DFT results

According to DFT (r2SCAN), tetragonal HoBi<sub>2</sub>O<sub>4</sub>Cl (P4/mmm) has a largest local spin magnetic moment μ<sub>spin</sub> of 3.890 μ_B.
According to DFT (r2SCAN), Heusler MnCo<sub>2</sub>Si (Fm-3m) (-1% biaxial strain in the (111) plane) has a DOS near E<sub>F</sub> (about ±0.2 eV) of 0.274 states/eV per atom, a Fermi-surface average of v<sub>F</sub> of 5.752 10⁵ m/s, a spin polarisation in the vicinity of the Fermi level of 99.37 %, a largest local spin magnetic moment μ<sub>spin</sub> of 3.131 μ_B, an elastic strain energy of 3.592 meV per atom and an avg. in-plane stress (+ = tension) of -5.390 GPa. In experiments on unstrained MnCo2Si (L21, Fm-3m), the ordered moment is 3.6 μB (for Mn).
According to DFT (r2SCAN), trigonal In<sub>5</sub>AlN<sub>3</sub>As<sub>3</sub> (P3m1) has a DOS near E<sub>F</sub> (about ±0.4 eV) of 0.078 states/eV per atom.
According to DFT (r2SCAN), monoclinic TiMoFe<sub>2</sub>As<sub>4</sub> (Pm) (on the lattice of CrMoFe2As4) has a magnetic moment per atom of 0.68 μB per atom.
According to MN12-SX, C15 TaCr<sub>2</sub> has a DOS near E<sub>F</sub> (about ±0.2 eV) of 0.483 states/eV per atom.
At the DFT (PBEsol) level, Ge2SiN4 (I-42d) shows a median photon energy of the optical transitions of 8.440 eV.
According to PET-OMat-S (machine-learned potential), tetragonal Hf<sub>5</sub>Au<sub>3</sub> (P4/mmm) (remark: without LO-TO splitting) has an ω<sub>max</sub>(Γ) of 157 1/cm.
According to hybrid DFT (HSE06), hexagonal RuSn<sub>8</sub> (P-62m) has a DOS near E<sub>F</sub> (about ±0.2 eV) of 0.463 states/eV per atom.
According to DFT (PBEsol), ilmenite-type LiNbO3 (R-3) (+2.25% uniaxial strain along [1-100]) (remark: doubtful) has a CBM effective mass of 2.34 m0.
At the DFT (PBEsol) level, tetragonal Ta<sub>2</sub>MnCuPt<sub>12</sub> (I4/mmm) (+1% biaxial strain in the (001) plane, other dimensions held) shows an average nearest-neighbour interatomic distance of 2.752 Å, a minimum distance from Cu to its nearest neighbors of 2.775 Å and a maximum first-shell bond length around copper of 2.800 Å.
According to DFT (PBEsol), Hf2PtNi3Al2 (P3m1) has a formation energy of -0.79 eV per atom.
According to DFT (r2SCAN), V2O5 (Pbam) has a CBM effective mass of 1.01 m0.
At the DFT (PBEsol) level, rhombohedral Li<sub>2</sub>SiWO<sub>6</sub> (R-3) (R-3 order with 100% unlike pairs) shows a V/N of 9.8 A^3/atom.
At the DFT (r2SCAN) level, cubic La<sub>3</sub>Au<sub>3</sub>Sb<sub>4</sub> (I-43d) shows a unit-cell edge length a of 10.21 Å, a mass density of 9.341 g/cc and an average nearest-neighbour interatomic distance of 2.936 Å.
At the DFT (PBEsol) level, tetragonal Ta<sub>3</sub>TiV<sub>2</sub>Pt<sub>2</sub> (I4mm) shows a bulk modulus B<sub>0</sub> of 222 GPa.
According to DFT (r2SCAN), monoclinic Pt<sub>2</sub>GaSi (P2<sub>1</sub>/m) has a DOS near E<sub>F</sub> (about ±0.2 eV) of 0.218 states/eV per atom.
According to DFT (PBEsol), tetragonal MgPdGa (I4mm) has a bulk modulus B<sub>0</sub> of 94 GPa.
At the DFT (r2SCAN) level, TiRhCoCu (F-43m) shows a magnetic moment per atom of 0.15 μB per atom.
According to rVV10, triclinic C<sub>2</sub>Cl<sub>16</sub>Si<sub>6</sub> (P-1) (at 1.5 GPa) (remark: without LO-TO splitting) has an ω<sub>max</sub>(Γ) of 839 1/cm.
At the DFT (PBEsol) level, tetragonal FePt<sub>4</sub>Zn (P4/mmm) shows a unit-cell edge length a of 2.745 Å, a unit-cell edge length c of 11.25 Å, a mass density of 17.65 g/cc, an average nearest-neighbour interatomic distance of 2.637 Å, a minimum distance from Zn to its nearest neighbors of 2.653 Å and a maximum first-shell bond length around zinc of 2.745 Å.
According to MACE-MPA-0 (machine-learned potential), Sc3C2Ge (P63/mmc) (-0.75% biaxial strain in the (11-20) plane) has an elastic strain energy of 1.228 meV per atom and an avg. in-plane stress (+ = tension) of -1.722 GPa.
At the DFT (r2SCAN) level, tetragonal TiAu<sub>2</sub> (I4/mmm) (+2.4% shear strain between [100] and [001]) shows a DOS near E<sub>F</sub> (about ±0.2 eV) of 0.455 states/eV per atom, a Fermi-surface average of v<sub>F</sub> of 3.368 10⁵ m/s, a spin polarisation in the vicinity of the Fermi level of 44.48 %, a largest local spin magnetic moment μ<sub>spin</sub> of 0.406 μ_B, an elastic strain energy of 2.269 meV per atom and a shearing stress of 1.765 GPa.
According to MACE-MPA-0 (machine-learned potential), L12 NbAl<sub>3</sub> has a V/N of 15.9 A^3/atom.
According to DFT (PBEsol), rhombohedral RbYBiH (R3m) has a V/N of 36.1 A^3/atom.